r2SCAN+rVV10//rev-vdW-DF2 gives RuCl4* + Al* -> RuCl3* + AlCl* on Ru (0001) (remark: this method puts whole depositions too far uphill) a ΔEr (each adsorbed species calculated separately) of -0.05 eV.